DFT results

C2ClNO (P-1); MGGAC; calculated band gap 3.89 eV